Calculated properties

Compound  Space group  System  Method  Remark  E_surf [J/m²]
Pd1 Ta1(1 1 0) surface  P4/mmm  film thickness 9.8 Å  HISS  doubtful: it includes the strain energy of another functional's geometry  2.55